* aqueous cleavage of the Si-C bond of Si(OH)3-CH2SiH3 (a cluster model of SiC or SiCO) by HF with H3O⁺, 3 further explicit waters, etchant at 1 mol/L, its parts already together, dissociative path: ωB97M-V/C-PCM//B3LYP-D4 (remark: this method missed its lab check; no saddle was found, so a constrained structure stands in for it) Gibbs energy of the second transition state relative to the separated reactants (Si-C breaks, 25 °C) 134.0 kJ/mol
* amorphous InGaZnO₄ with a surface OH density of 6.9 nm⁻², Cl atom (bonded to Ti; accepting an H bond from O; one of 3 alike) of intact adsorbed TiCl4, coverage 0.86 × 10¹⁴ cm⁻²: r²SCAN ΔSCF on r²SCAN+rVV10 geometries (remark: not checked against measurements; one small patch, and a learned potential made the glass; the surface is metastable, as it has a lower form; a bond of the surface opens) Cl 2p3/2 CLS vs. Ti-bonded Cl in gas-phase TiCl₄ -2.53 eV, ΔBE_initial(Cl 2p3/2) vs. Cl bonded to Ti in TiCl₄(g) -1.55 eV, final-state component ΔE_final of the Cl 2p3/2 shift from Cl bonded to Ti in TiCl₄ gas -0.98 eV
* hydroxylated (0001) surface of α-Al₂O₃ at a bridging OH coverage of 15.3 nm⁻², band of the bend of OH bonded to two Al (the highest in wavenumber of 3 such; 8 modes per cell) at the reacting site before the step O-H* + HfI4 → O-HfI3* + HI, cell area 1.4 nm²: PBEsol (remark: not checked against measurements; rough, from few k-points) IR intensity per cell summed over both in-plane directions 1300 km/mol
* SiOC(CH3)(CHC(CH3)(O)) adsorbed on Si-terminated MnP-type RhSi(011) (axes b < a < c): rev-vdW-DF2 net QTAIM charge on the adsorbate -0.67 e, work function change upon adsorption at one adsorbate per 1.58 nm² -0.19 eV, highest-frequency harmonic mode of the adsorbate 3058 cm⁻¹
* cleavage of the Si-N bond in Si(NH₂)₂F-NHSiH₃ (a Si3N4 model cluster) by aqueous F⁻, 6 added explicit waters, c(etchant) = 1 mol/L, associative path instead of the lowest path located: ωB97M-V/SMD//B3LYP-D4 (remark: this method missed its lab check; ωB97M-V's Si-N barriers are far below those from measured etch rates) Gibbs free energy barrier at 25 °C (largest rise from the reactants or any preceding minimum) 62.8 kJ mol⁻¹
* a-Ga-Zn-O (cation ratio Ga:Zn = 2:1), Ga atom (neighbours O at 1.87, 1.91 and 1.95 Å; nearest metal Ga at 3.17 Å; 1.51 Å from the defect) with the most spin in its sphere at an O vacancy (charge +1; the missing O was bonded to 2 Ga and 1 Zn; nearest metals Ga at 1.5 Å, Zn at 2.3 Å, Ga at 2.4 Å, Ga at 3.0 Å and Ga at 3.1 Å): HSE06 on r²SCAN geometries (remark: a learned potential made the glass; this form is never the stable one in HSE06) spin-up minus spin-down s-electron count in the atomic PAW sphere 0.166 electrons, l = 1 projected spin population in the atom's PAW augmentation sphere 0.113 electrons, d contribution to the atomic spin moment inside the PAW sphere 0.007 electrons
* amorphous mixed oxide of indium, gallium and zinc in the atomic proportions 1:3:2, Ga atom (bonded to 4 O at 1.81 to 1.92 Å) (the higher in coupling of 2 such), quenched, defect-free, sample ID 5: HSE06 on r²SCAN geometries (remark: such values missed their lab check; a learned potential made the glass) ⁷¹Ga quadrupolar coupling constant C_Q 20.4 MHz
* removal of one fluorine atom from an isolated MoF₂Cl₃ molecule to leave MoFCl₃: ωB97M-V//ωB97X-D3(BJ) (remark: not checked against measurements) bond dissociation energy at 0 K 3.41 eV